First-principles data

r²SCAN run on GaPtIrNpSi (space group P4/nmm) finished: crystallographic density Dx = 13.49 g/cm^3, cohesive energy = 5.97 eV atom⁻¹, density of states at the Fermi energy = 0.587 per eV per atom
GGA-PBE run on tantalum phosphide (space group P-6m2) finished: crystallographic density Dx = 11.05 g/cm^3, cohesive energy = 6.76 eV atom⁻¹, density of states at the Fermi energy = 0.15 per eV per atom; vs experimental value: TaP (I41md): density 11.1 g/cm³ (given as specific gravity)